Calculated properties

According to HISS, Sc3P2Bi (space group P6_3/mmc, no. 194) has a DOS within ~0.4 eV of EF of 0.243 states/eV per atom.
At the GGA-PBEsol level, MoWNi8 (space group P2/m, no. 10) shows a DOS within ~0.4 eV of EF of 1.445 states/eV per atom, a spin polarization near the Fermi level of -37.59 %, an isotropic shear modulus μ (Hill approximation) of 60.74 GPa, a VRH Young's modulus of 167.4 GPa, a largest normal-mode wavenumber at the simulation cell's Brillouin-zone center of 310.1 cm-1 and a largest local magnetic moment (spin contribution) of 0.567 Bohr magnetons.
At the LDA level, the point defect Pb_Zr^{0} (7-fold site) in Zr5Pb3As (space group P6_3/mcm, no. 193) (36 atoms per supercell) shows a DOS within ~0.4 eV of EF of 0.550 states/eV per atom.
At the r²SCAN level, the point defect Lu_Gd in GdLa3O (space group Cmmm, no. 65) (substituted fraction x = 1/6) shows a DOS within ~0.4 eV of EF of 0.876 states/eV per atom, a spin polarization near the Fermi level of -0.10 %, a net spin magnetization integrated over the cell of 7.442 Bohr magnetons and a largest local magnetic moment (spin contribution) of 8.058 Bohr magnetons.
At the optB88-vdW level, HfZr2TaSe8 (space group P2/m) shows a DOS within ~0.4 eV of EF of 0.318 states/eV per atom.
At the HSE06 level, the point defect V_Mo^{0} (next to 2 Mo and 6 Ru) in W3Mo3Ru7 (space group R3m, no. 160) (52 atoms per supercell) shows a DOS within ~0.4 eV of EF of 0.762 states/eV per atom.
At the LDA level, Ti6TaAlC4 (space group P-6m2, no. 187) shows a DOS within ~0.4 eV of EF of 0.479 states/eV per atom.
According to r²SCAN, YIr3 (space group C2/m, no. 12) has a DOS within ~0.4 eV of EF of 0.836 states/eV per atom.
At the LDA level, the point defect Ag_Cu in ZrCuGeAs (space group P4/nmm, no. 129) (substituted fraction x = 1/8) shows a DOS within ~0.4 eV of EF of 0.196 states/eV per atom.
At the r²SCAN level, the point defect N_C (next to 2 Cr, 3 Ta and 1 Ti) in Ti2CrTa3C6 (space group P-1, no. 2) (substituted fraction x = 1/12) shows a DOS within ~0.4 eV of EF of 0.276 states/eV per atom, a spin polarization near the Fermi level of -0.30 %, a net spin magnetization integrated over the cell of 4.409 Bohr magnetons and a largest local magnetic moment (spin contribution) of 2.367 Bohr magnetons.
According to r²SCAN, ZrPd2 (space group I4/mmm, no. 139) has a DOS within ~0.4 eV of EF of 0.520 states/eV per atom.
At the HSE06 level, C15 UAl2 (remark: doubtful: the cells may be in different spin or electronic states, so their differences needn't come from the stated change) shows a DOS within ~0.4 eV of EF of 0.460 states/eV per atom, a spin polarization near the Fermi level of 10.07 % and a largest local magnetic moment (spin contribution) of 2.525 Bohr magnetons.
According to HISS, Zr2CoGe2 (space group C2/m, no. 12) has a DOS within ~0.4 eV of EF of 0.386 states/eV per atom.
At the GGA-PBEsol level, P substituting for S (site 3 of 3) in Ag2GaS3 (space group Cc) (1 in 24) shows a DOS within ~0.4 eV of EF of 0.503 states/eV per atom.
At the r2SCAN+rVV10 level, fluorite-type PtAl2 (space group Fm-3m, no. 225) shows a DOS within ~0.4 eV of EF of 0.373 states/eV per atom.
At the r2SCAN+rVV10 level, the point defect V_Zr^{0} (site 1 of 3) in Zr5Ag (space group P4/mmm, no. 123) (24 atoms per supercell) shows a DOS within ~0.4 eV of EF of 1.029 states/eV per atom.